- TiNbWN3 in P-6: r²SCAN+SOC enthalpy of formation -1.23 eV atom⁻¹
- WAl4 in I4/m: HSE06 hybrid DFT enthalpy of formation -0.12 eV atom⁻¹
- Ru2GeO in R3m: DFT (PBEsol) enthalpy of formation -0.15 eV atom⁻¹
- TeS2 in C2: RPA@r²SCAN enthalpy of formation -0.04 eV atom⁻¹
- BaPd2Sb in R-3m: HSE06 hybrid DFT enthalpy of formation -0.96 eV atom⁻¹
- AgPbTeF in P4/nmm: DFT (PBEsol) enthalpy of formation -0.96 eV atom⁻¹
- MoGaB4 in P6/mmm: MACE-MPA-0 (machine-learned potential) enthalpy of formation -0.04 eV atom⁻¹
- Sn4PbGeSi2 in I-4: vdW-DF-cx enthalpy of formation 0.16 eV atom⁻¹
- BaCaLaNbO6 in I-4: DFT (PBEsol) enthalpy of formation -3.04 eV atom⁻¹
- RbBaSrTlI6 in R3: r2SCAN meta-GGA enthalpy of formation -1.83 eV atom⁻¹
- HfBi2 in P4/nmm: HSE06 hybrid DFT enthalpy of formation -0.12 eV atom⁻¹
- MgZr3Pt2PdAl2 in Amm2: DFT (PBEsol) enthalpy of formation -0.87 eV atom⁻¹
- AgGaZn5 in P4/mmm: r2SCAN meta-GGA enthalpy of formation 0.09 eV atom⁻¹
- HfZrZn2 in P4mm: DFT-LDA enthalpy of formation -0.19 eV atom⁻¹
- Sc3PtGa5 in P-62m: PET-OMat-S (machine-learned potential) enthalpy of formation -0.77 eV atom⁻¹
- MgZnPbSnS4 in P2/m: DFT-LDA (remark: doubtful: it includes the strain energy of another functional's geometry) enthalpy of formation -0.76 eV atom⁻¹